According to RPBE, the (10-2) surface plane of FeCo6Al3 (P2_1/m) (remark: on (10−2), C next to Co, O to Co and Fe) has a RPBE transition-state energy for CO2 dissociation of 0.51 eV.